Simulation summary

polar orthorhombic (Pca21) HfO2 with uncompensated vacancies on 3.12% of the O sites, clamped to the polar phase's (001) plane at +2% biaxial strain, in its own lowest orientation, Hf32O62 cell | r2SCAN (remark: not checked against measurements) | shortest edge length of the pseudo-cubic unit cell: 4.967 angstrom | length of the middle pseudocubic axis: 5.128 angstrom | longest edge of the pseudocubic cell: 5.350 angstrom
zinc-doped Hf0.5Zr0.5O2, antipolar orthorhombic phase (Pbca), 3.12% of cation sites doped, 1.56% of oxygen sites vacant as compensation, film constrained in plane to the (111) net of the polar phase, biaxially strained by -2%, own lowest-energy orientation, alloy modeled by one Zr16Hf15ZnO63 SQS | PBEsol (remark: not checked against measurements) | shortest edge length of the pseudo-cubic unit cell: 4.980 angstrom | length of the middle pseudocubic axis: 5.039 angstrom | longest edge of the pseudocubic cell: 5.195 angstrom